Be2GeSiAs3P [No. 1] by PBEsol => m_h* (harmonic average over directions) 0.214 mₑ, G_VRH 57.93 GPa, aggregate Young's modulus Y (VRH) 140.8 GPa, maximum zone-centre phonon frequency ω_max of the modelled cell 583.7 cm-1, mixing energy relative to Be2GeSiP4 and Be2GeSiAs4 in the I-4 structure 3.141 meV atom⁻¹, ν_H 0.216
CoCl3 [No. 12], nanosheet, 1 monolayer by LDA => m_h* (harmonic average over directions) 2.935 mₑ
Na2CdSiSeS3 [No. 8] by HSEsol => m_h* (harmonic average over directions) 0.890 mₑ, mixing energy relative to Na2CdSiSe4 and Na2CdSiS4 in the I-42m structure 2.516 meV atom⁻¹
Be2SnGeP4 [No. 82] by LDA => m_h* (harmonic average over directions) 0.240 mₑ